DFT results

Q: What does r²SCAN give for CuVS<sub>2</sub> [#194]?
A: The volume is 16.4 Å³/atom.

Task: estimate the r²SCAN result for CsNi(CN)<sub>2</sub>Br [#139].
Answer: volume 20.9 Å³/atom

Q: What does r2SCAN+rVV10 give for PbThCl<sub>14</sub> [#1]?
A: The volume is 29.1 Å³/atom.

Task: estimate the r²SCAN result for Zr<sub>4</sub>VNi<sub>4</sub>P<sub>4</sub> [#87].
Answer: volume 14.2 Å³/atom

Task: estimate the r2SCAN+rVV10 result for KNa<sub>3</sub>Au<sub>2</sub>Sb<sub>2</sub> [#6].
Answer: volume 27.2 Å³/atom

Q: What does r2SCAN+rVV10 give for NaCuI<sub>2</sub>Br<sub>6</sub> [#2]?
A: The volume is 31.1 Å³/atom.

Q: What does r2SCAN+rVV10 give for RuHCl5 [C2/c]?
A: The volume is 21.0 Å³/atom.

Q: What does r²SCAN give for Ag<sub>5</sub>SnSe<sub>5</sub> [#12]?
A: The volume is 22.6 Å³/atom.

Q: What does r²SCAN give for Zr<sub>6</sub>C<sub>2</sub>N [#136]?
A: The volume is 16.8 Å³/atom.

Q: What does r²SCAN give for Nb2Mn3Sn [P63/mmc]?
A: The volume is 16.2 Å³/atom.

Q: What does r²SCAN give for AgAlF<sub>5</sub> [#71]?
A: The volume is 12.9 Å³/atom.

Q: What does r2SCAN+U give for NpAmO3 [Pnma]?
A: The volume is 15.7 Å³/atom.